LAK predicts that monoclinic ordered CaHf<sub>0.5</sub>Zr<sub>0.5</sub>Sb<sub>1.5</sub>P<sub>0.5</sub> [#6] (remark: doubtful: it includes the strain energy of another functional's geometry) has a mixing enthalpy with respect to P2/m Ca<sub>2</sub>HfZrSb<sub>4</sub> and P2/m Ca<sub>2</sub>HfZrP<sub>4</sub> of 41.05 meV/atom.